Simulation summary

With scalar-relativistic MP2, we obtain for a pair of neutral Al and Fe atoms in vacuum (lowest electronic state found, relative to the separate atoms) (remark: not checked against measurements) a V(r = 0.15 Å) of 11428.0 eV, a V(r = 0.2 Å) of 6528.0 eV, a V(r = 0.25 Å) of 4156.5 eV, a V(r = 0.3 Å) of 2761.9 eV, a V(r = 0.35 Å) of 1858.7 eV and a V(r = 0.4 Å) of 1291.1 eV.

With scalar-relativistic Hartree-Fock, we obtain for a pair of neutral Ne and Ge atoms in vacuum (lowest electronic state found, relative to the separate atoms) (remark: not checked against measurements) a V(r = 0.15 Å) of 10680.2 eV, a V(r = 0.2 Å) of 6136.4 eV, a V(r = 0.25 Å) of 3936.1 eV, a V(r = 0.3 Å) of 2587.9 eV, a V(r = 0.35 Å) of 1750.5 eV and a V(r = 0.4 Å) of 1222.7 eV.

Calculations on a pair of neutral I and Pt atoms in vacuum (lowest electronic state found, relative to the separate atoms) with scalar-relativistic ωB97M-V (remark: not checked against measurements) yield a V(r = 0.9 Å) of 530.7 eV, a V(r = 1 Å) of 336.5 eV and a V(r = 1.1 Å) of 214.2 eV.

With scalar-relativistic Hartree-Fock, we obtain for a pair of neutral Sc and Sn atoms in vacuum (lowest electronic state found, relative to the separate atoms) (remark: not checked against measurements) a V(r = 0.25 Å) of 10785.7 eV, a V(r = 0.3 Å) of 7044.5 eV, a V(r = 0.35 Å) of 4748.5 eV, a V(r = 0.4 Å) of 3333.7 eV, a V(r = 0.45 Å) of 2419.4 eV and a V(r = 0.5 Å) of 1808.8 eV.

Calculations on a pair of neutral Be and Lu atoms in vacuum (lowest electronic state found, relative to the separate atoms) with scalar-relativistic r2SCAN (remark: not checked against measurements) yield a V(r = 1 Å) of 38.42 eV, a V(r = 1.1 Å) of 24.81 eV, a V(r = 1.2 Å) of 16.43 eV, a V(r = 1.3 Å) of 11.23 eV, a V(r = 1.4 Å) of 7.904 eV and a V(r = 1.5 Å) of 5.690 eV.

Calculations on an isolated pair of neutral In and Pt atoms (lowest electronic state found, relative to the separate atoms) with scalar-relativistic LDA (remark: not checked against measurements; lacks spin-orbit coupling, which matters here) yield a V(r = 1.8 Å) of 3.648 eV, a V(r = 2 Å) of -1.918 eV and a V(r = 2.2 Å) of -3.910 eV.

Calculations on a pair of neutral S and Tl atoms in vacuum (lowest electronic state found, relative to the separate atoms) with scalar-relativistic LDA (remark: not checked against measurements) yield a V(r = 0.3 Å) of 7603.4 eV, a V(r = 0.35 Å) of 5128.5 eV, a V(r = 0.4 Å) of 3569.5 eV, a V(r = 0.45 Å) of 2538.8 eV, a V(r = 0.5 Å) of 1846.9 eV and a V(r = 0.6 Å) of 1043.3 eV.

Calculations on an isolated pair of neutral O and I atoms (lowest electronic state found, relative to the separate atoms) with scalar-relativistic PBE0 (remark: not checked against measurements) yield a V(r = 1.8 Å) of -2.490 eV.

Calculations on an isolated pair of neutral Li and I atoms (lowest electronic state found, relative to the separate atoms) with scalar-relativistic PBE0 (remark: not checked against measurements) yield a V(r = 0.35 Å) of 929.3 eV, a V(r = 0.4 Å) of 671.5 eV, a V(r = 0.45 Å) of 502.2 eV, a V(r = 0.5 Å) of 383.6 eV, a V(r = 0.6 Å) of 229.8 eV and a V(r = 0.7 Å) of 140.5 eV.

Calculations on a pair of neutral Fe and Kr atoms in vacuum (lowest electronic state found, relative to the separate atoms) with scalar-relativistic ωB97M-V (remark: not checked against measurements) yield a V(r = 0.6 Å) of 860.2 eV, a V(r = 0.7 Å) of 506.4 eV, a V(r = 0.8 Å) of 302.0 eV, a V(r = 0.9 Å) of 181.3 eV, a V(r = 1 Å) of 114.3 eV and a V(r = 1.1 Å) of 73.22 eV.

Calculations on a pair of neutral O and S atoms in vacuum (lowest electronic state found, relative to the separate atoms) with scalar-relativistic ωB97M-V (remark: not checked against measurements) yield a V(r = 0.8 Å) of 66.21 eV, a V(r = 0.9 Å) of 32.91 eV, a V(r = 1 Å) of 14.19 eV, a V(r = 1.1 Å) of 3.891 eV, a V(r = 1.2 Å) of -1.570 eV and a V(r = 1.3 Å) of -4.251 eV.

Calculations on a pair of neutral Mg and Re atoms in vacuum (lowest electronic state found, relative to the separate atoms) with scalar-relativistic MP2 (remark: not checked against measurements; lacks spin-orbit coupling, which matters here) yield a V(r = 1 Å) of 109.4 eV, a V(r = 1.1 Å) of 71.44 eV, a V(r = 1.2 Å) of 46.76 eV, a V(r = 1.3 Å) of 31.32 eV, a V(r = 1.4 Å) of 21.61 eV and a V(r = 1.5 Å) of 14.83 eV.

Calculations on a pair of neutral Ga and Pb atoms in vacuum (lowest electronic state found, relative to the separate atoms) with scalar-relativistic PBE0 (remark: not checked against measurements; lacks spin-orbit coupling, which matters here) yield a V(r = 1.1 Å) of 134.0 eV, a V(r = 1.2 Å) of 84.68 eV, a V(r = 1.3 Å) of 54.06 eV, a V(r = 1.4 Å) of 34.70 eV, a V(r = 1.5 Å) of 22.25 eV and a V(r = 1.6 Å) of 14.12 eV.

With scalar-relativistic r2SCAN, we obtain for a pair of neutral Mn and Ba atoms in vacuum (lowest electronic state found, relative to the separate atoms) (remark: not checked against measurements) a V(r = 0.3 Å) of 8591.2 eV, a V(r = 0.35 Å) of 5800.5 eV, a V(r = 0.4 Å) of 4071.6 eV, a V(r = 0.45 Å) of 2909.6 eV, a V(r = 0.5 Å) of 2078.9 eV and a V(r = 0.6 Å) of 1118.8 eV.

Calculations on an isolated pair of neutral La and Ir atoms (lowest electronic state found, relative to the separate atoms) with scalar-relativistic Hartree-Fock (remark: not checked against measurements; lacks spin-orbit coupling, which matters here) yield a V(r = 1.8 Å) of 3.868 eV and a V(r = 2 Å) of -0.075 eV.

Calculations on a pair of neutral Si and S atoms in vacuum (lowest electronic state found, relative to the separate atoms) with scalar-relativistic CCSD(T) (remark: not checked against measurements; less sure, as one determinant describes the pair poorly) yield a V(r = 0.35 Å) of 1458.6 eV.

With scalar-relativistic r2SCAN, we obtain for an isolated pair of neutral Ar and Sb atoms (lowest electronic state found, relative to the separate atoms) (remark: not checked against measurements) a V(r = 0.6 Å) of 976.6 eV, a V(r = 0.7 Å) of 581.7 eV, a V(r = 0.8 Å) of 362.1 eV, a V(r = 0.9 Å) of 237.5 eV, a V(r = 1 Å) of 161.1 eV and a V(r = 1.1 Å) of 111.4 eV.

Calculations on a pair of neutral Hf and Au atoms in vacuum (lowest electronic state found, relative to the separate atoms) with scalar-relativistic LDA (remark: not checked against measurements; lacks spin-orbit coupling, which matters here) yield a V(r = 1.8 Å) of 3.435 eV, a V(r = 2 Å) of -1.509 eV and a V(r = 2.2 Å) of -3.412 eV.

Calculations on a pair of neutral Co and Tc atoms in vacuum (lowest electronic state found, relative to the separate atoms) with scalar-relativistic PBE0 (remark: not checked against measurements) yield a V(r = 1.2 Å) of 34.88 eV, a V(r = 1.3 Å) of 19.70 eV, a V(r = 1.4 Å) of 10.95 eV, a V(r = 1.5 Å) of 6.080 eV, a V(r = 1.6 Å) of 3.058 eV and a V(r = 1.8 Å) of 0.098 eV.

With scalar-relativistic Hartree-Fock, we obtain for an isolated pair of neutral Cr and Co atoms (lowest electronic state found, relative to the separate atoms) (remark: not checked against measurements) a V(r = 1.8 Å) of 4.651 eV and a V(r = 2 Å) of 2.568 eV.

With scalar-relativistic PBE0, we obtain for a pair of neutral Te and Pt atoms in vacuum (lowest electronic state found, relative to the separate atoms) (remark: not checked against measurements; lacks spin-orbit coupling, which matters here) a V(r = 1.2 Å) of 134.5 eV, a V(r = 1.3 Å) of 85.49 eV, a V(r = 1.4 Å) of 53.20 eV, a V(r = 1.5 Å) of 32.34 eV, a V(r = 1.6 Å) of 18.80 eV and a V(r = 1.8 Å) of 4.383 eV.

Calculations on a pair of neutral Ne and Na atoms in vacuum (lowest electronic state found, relative to the separate atoms) with scalar-relativistic MP2 (remark: not checked against measurements) yield a V(r = 0.8 Å) of 84.28 eV, a V(r = 0.9 Å) of 56.77 eV, a V(r = 1 Å) of 35.11 eV, a V(r = 1.1 Å) of 21.50 eV, a V(r = 1.2 Å) of 13.19 eV and a V(r = 1.3 Å) of 8.128 eV.

With scalar-relativistic PBE0, we obtain for a pair of neutral Ne and Ta atoms in vacuum (lowest electronic state found, relative to the separate atoms) (remark: not checked against measurements) a V(r = 0.6 Å) of 577.3 eV and a V(r = 0.7 Å) of 325.7 eV.

Calculations on a pair of neutral Cu and Rb atoms in vacuum (lowest electronic state found, relative to the separate atoms) with scalar-relativistic MP2 (remark: not checked against measurements) yield a V(r = 0.8 Å) of 308.6 eV, a V(r = 0.9 Å) of 181.7 eV, a V(r = 1 Å) of 111.5 eV, a V(r = 1.1 Å) of 70.25 eV, a V(r = 1.2 Å) of 44.77 eV and a V(r = 1.3 Å) of 28.55 eV.